* H interstitial near the interface between Al₂O₃ and In-terminated InAs(001), 0.1 Å into the amorphous Al2O3 from interface 2, the lower cation-terminated (001) face of InAs against Al2O3, bonded to 1 O at charge +1, bonded to 1 O at charge -1: DFT (r2SCAN) (remark: one site in one model; one charge is only metastable; includes a wider rearrangement of the stack; the H stays a proton, with its electrons on the stack's own atoms; a charge may be bound only by the small cell; an unsure charge correction; the same calculation in HSE06 missed its lab check) transition level above valence band of InAs (+1/0) 0.25 eV, transition level above valence band of InAs (0/-1) 0.56 eV
* arsenic occupying an indium lattice site near the interface of HfO₂ on In-terminated InAs(001), in InAs, 0.9 Å from HfO₂/InAs interface 2, lower cation-terminated InAs(001) face, site coordinated by 2 As and 2 O: TASK (remark: one site in one model; the same calculation in HSE06 missed its lab check) transition level above valence band of InAs (+2/0) 0.50 eV